Calculated properties

Compound, Case, Functional, Remark, Result
"substrate-free Hf₀.₅Zr₀.₅O₂ film 5 cation layers thick, cut parallel to the (111) plane of the monoclinic P21/c crystal", "alternating Hf/Zr layers, coverage of 3 HCl per 49 Å² surface cell on each side", r2SCAN+rVV10, not checked against measurements; sensitive to the arrangement of H; the k-mesh can miss a band edge, "electron affinity from the bulk band edge for the surface with the higher vacuum level 4.83 eV; χ (bulk CBM, lower-E_vac side) 3.97 eV"
"slab model of the orthorhombic Pca21 ZrO₂ (100) surface (free-standing, 6 cation layers)", "polar along c, each face carrying 2 NH in place of 2 O per 26 Å²", one-shot HSE06 on r2SCAN+rVV10 orbitals and geometries, not checked against measurements; sensitive to the arrangement of H; the k-mesh can miss a band edge, "electron affinity from the bulk CBM, averaged over both surfaces 1.06 eV"
free-standing (100) slab of antipolar orthorhombic (Pbca) HfO₂ with 12 cation layers, "10.0 x 5.2 x 5.0 Å reference cell for hkl, uncovered surfaces", one-shot HSE06 on r2SCAN+rVV10 orbitals and geometries, not checked against measurements; the k-mesh can miss a band edge, "electron affinity from the bulk CBM, averaged over both surfaces 2.50 eV"